First-principles data

Compound & Symmetry & Case & Functional & Computed bandgap [eV] \\
\hline
Hf$_{3}$VCN$_{3}$ & Amm2 & ferromagnetic order & r²SCAN & 0.00 \\
InAlS$_{3}$ & P6$_{3}$/mmc & - & HSE03 & 1.75 \\